Computed values

HZO (HfZrO4) (Pc, monoclinic), (Ta_Hf + La_Zr) complex, polar orthorhombic phase, Hf and Zr in alternate (001) planes, charge -1, spin 1/2, about C1 symmetry, nucleus: Ta with 7 O at 1.93 to 2.30 Å, part of the defect and with the most spin / DFT-HSE06 (remark: transition-metal guests' couplings missed their lab check; much of the isotropic part may be the PAW potential's error; the PAW potential made test molecules' isotropic parts too large; the orbital term is left out, and may be large; the isotropic part lacks core polarization; in a test radical the isotropic part was over 25% off the all-electron value) / principal ¹⁸¹Ta hyperfine value (smallest in size): -394 MHz / principal ¹⁸¹Ta hyperfine value (middle in size): -401 MHz / principal ¹⁸¹Ta hyperfine value (largest in size): -619 MHz